DFT results

Q: What does DFT-HSE06 give for an Al-for-vanadium substitution in B2 RuV [Pm-3m, no. 221] (on 1 of 16 sublattice sites)?
A: The substitution energy is -2.47 eV.

Task: estimate the r2SCAN+rVV10 result for P substituting for S in In6Se5S [P3m1] (1 in 4).
Answer: substitution energy 1.97 eV

Q: What does DFT-HSE06 give for a Sn-for-Al substitution (site 2 of 3) in AgAl$_4$Au$_3$La$_2$ [C222, no. 21] (on 1 of 12 sublattice sites)?
A: The substitution energy is 0.32 eV.

Q: What does PET-OMAD-S (machine-learned potential) give for a Ge-for-Sn substitution (site 2 of 2) in Si$_3$Sn [P3m1, no. 156] (on 1 of 8 sublattice sites)?
A: The substitution energy is -0.40 eV.

Q: What does DFT-r2SCAN give for V substituting for Cr in CrO2F2 [P21/c] (1 in 8) (remark: doubtful: it includes the strain energy of another functional's geometry)?
A: The substitution energy is -0.75 eV.

Task: estimate the DFT-HSE06 result for a Sb-for-Zn substitution in stannite CZGeSe (on 1 of 4 sublattice sites) (remark: doubtful: it includes the strain energy of another functional's geometry).
Answer: substitution energy 3.28 eV

Task: estimate the DFT-r2SCAN result for a Ga-for-Mn substitution (6-fold site) in HfMn$_2$O$_6$Sn [R3, no. 146] (on 1 of 8 sublattice sites).
Answer: substitution energy 2.25 eV

Q: What does DFT-HSE06 give for Cd substituting for Ga (site 1 of 2) in BaGa4O7 [Pmn21] (1 in 16)?
A: The substitution energy is 5.03 eV.

Task: estimate the GAM result for a Pb-for-Hf substitution (site 2 of 2) in Hf$_3$N$_5$Ti$_2$ [I4/mmm, no. 139] (on 1 of 15 sublattice sites) (remark: doubtful: it includes the strain energy of another functional's geometry).
Answer: substitution energy 7.09 eV

Task: estimate the DFT-HSE06 result for a Hg-for-Cd substitution in Cd$_2$MgO$_4$Zn [C2/m, no. 12] (on 1 of 8 sublattice sites).
Answer: substitution energy 2.12 eV

Q: What does DFT-r2SCAN give for a Pd-for-B substitution in cubic boron monoarsenide (on 1 of 27 sublattice sites) (remark: doubtful)?
A: The substitution energy is 2.51 eV.

Task: estimate the r2SCAN+rVV10 result for a Ni-for-Pd substitution (site 2 of 3) in Au$_2$Cu$_3$Pd$_3$ [Pmmm, no. 47] (on 1 of 12 sublattice sites).
Answer: substitution energy 0.68 eV

Q: What does PET-OMat-S (machine-learned potential) give for an Al-for-Ga substitution (8-fold site) in Ga$_3$Ti$_4$V [I4/mmm, no. 139] (on 1 of 12 sublattice sites)?
A: The substitution energy is 0.15 eV.

Q: What does DFT-HSE06 give for a Zn-for-Sn substitution (4-fold site) in AlCu$_4$La$_2$Sn$_3$ [C222, no. 21] (on 1 of 9 sublattice sites)?
A: The substitution energy is 0.61 eV.

Q: What does MS1 give for Ge substituting for As in In4P2AsSb [I-4] (1 in 5) (remark: doubtful: it includes the strain energy of another functional's geometry)?
A: The substitution energy is 1.29 eV.

Task: estimate the HSE06+D3(BJ) result for a Pb-for-Sn substitution in Nb$_2$S$_8$SnZr [P3m1, no. 156] (on 1 of 4 sublattice sites) (remark: doubtful: it includes the strain energy of another functional's geometry).
Answer: substitution energy 1.83 eV

Q: What does BLYP give for a Bi-for-Ta substitution in CoTa$_2$ [I4/mcm, no. 140] (on 1 of 16 sublattice sites) (remark: doubtful: it includes the strain energy of another functional's geometry)?
A: The substitution energy is 2.23 eV.

Task: estimate the PET-MAD-S 1.6 (machine-learned potential) result for Mg substituting for In in Au2InAl3 [P-4m2] (1 in 4).
Answer: substitution energy -0.46 eV

Task: estimate the r2SCAN+rVV10 result for a Ni-for-Fe substitution in monoclinic iron(III) arsenate [P2$_1$/c, no. 14] (on 1 of 8 sublattice sites) (remark: not the ground state; doubtful: it includes the strain energy of another functional's geometry).
Answer: substitution energy 2.40 eV

Q: What does PET-OMat-S (machine-learned potential) give for a Nb-for-W substitution in TiV$_4$W [F-43m, no. 216] (on 1 of 4 sublattice sites)?
A: The substitution energy is 0.29 eV.

Task: estimate the DFT-PBEsol result for a Sn-for-Ta substitution in Pd$_2$Ta [Immm, no. 71] (on 1 of 9 sublattice sites).
Answer: substitution energy 0.45 eV

Q: What does DFT-PBEsol give for an In-for-Cd substitution (site 7 of 7) in Cd$_7$Se$_5$Te$_2$ [R3m, no. 160] (on 1 of 21 sublattice sites)?
A: The substitution energy is 0.65 eV.

Q: What does PET-OMat-S (machine-learned potential) give for Sc substituting for Ca in CaAgZn4 [F-43m] (1 in 4)?
A: The substitution energy is -0.03 eV.

Task: estimate the SCAN+rVV10 result for an Al-for-Sn substitution in NbS$_2$Se$_2$Sn [P-3m1, no. 164] (on 1 of 4 sublattice sites) (remark: doubtful: it includes the strain energy of another functional's geometry).
Answer: substitution energy -1.74 eV